First-principles data

1. trigonal TiSiC$_{2}$ (P3m1, trigonal), point defect N$_\text{C}$ (site 8 of 8), 1/24 substitution: PBE ΔE$_{sub}$ -2.7 eV
2. cubic Co$_{2}$Nb (Fd$\bar{3}$m, cubic), point defect Va$_\text{Nb}^{0}$, 24 atoms per supercell: PBE density of states within about 0.4 eV of the Fermi energy 1.425 states/eV per atom, total magnetic moment per cell 0.081 μ_B, maximum atom-resolved spin moment 0.011 μ_B
3. orthorhombic Hf$_{2}$AlRbS$_{4}$O$_{2}$ (Cmmm, orthorhombic): SevenNet-l3i5+D3(BJ) (machine-learned potential) arithmetic mean of the Voigt and Reuss shear moduli 43.17 GPa, Young's modulus (Voigt–Reuss–Hill average) 112.0 GPa, maximum phonon frequency at Γ (simulation cell) 617.8 1/cm, ν$_{H}$ 0.297, aggregate compressional wave velocity V$_{P}$ 5.408 km s⁻¹, polycrystalline shear wave velocity 2.903 km s⁻¹
4. SnSiO4 (Cmmm), (010) surface, 6.4 Å film: HSE06@PBE theoretical E$_{gap}$ 3.3 eV
5. TiPdAlAs (Pmn21): LDA density of states within about 0.2 eV of the Fermi energy 0.648 states/eV per atom
6. ZnCdO2 (P-4m2): PBE (remark: doubtful) arithmetic mean of the Voigt and Reuss shear moduli 26.57 GPa, Young's modulus (Voigt–Reuss–Hill average) 73.72 GPa, ν$_{H}$ 0.387, aggregate compressional wave velocity V$_{P}$ 4.888 km s⁻¹, polycrystalline shear wave velocity 2.098 km s⁻¹, Debye temperature derived from elastic moduli 290.0 K
7. orthorhombic Ga$_{2}$NbTi (Pmmm, orthorhombic): r²SCAN density of states within about 0.2 eV of the Fermi energy 0.434 states/eV per atom, mean Fermi velocity ⟨v$_{F}$⟩ 5.223 10⁵ m/s
8. rhombohedral MgCaLi$_{4}$Si$_{2}$ (R3m, rhombohedral), (11$\bar{2}$0) facet, d$_{slab}$ = 4.5 Å: PBEsol mean distance to the closest neighbouring atom 2.655 angstrom, extent of the slab's atomic coordinates along the surface normal 2.629 angstrom, shortest interatomic distance 2.571 angstrom
9. GeSiO4 (P21), (001) surface, 21.1 Å film: HSE06@PBE theoretical lowest direct bandgap 4.804 eV
10. rhombohedral CdPbSeTe (R3m, rhombohedral), (11$\bar{2}$0) facet, d$_{slab}$ = 6.4 Å: LDA ionization potential 5.1 eV
11. hcp zinc (P6$_{3}$/mmc, hexagonal), (0001) facet, d$_{slab}$ = 7.4 Å: WC density of states within about 0.2 eV of the Fermi energy 0.229 states/eV per atom
12. orthorhombic Ti$_{2}$N$_{2}$O (Cmc2$_{1}$, orthorhombic), (010) facet, d$_{slab}$ = 12.1 Å: PBEsol+U (remark: doubtful: it includes the strain energy of another functional's geometry) surface formation energy 1.5 J/m²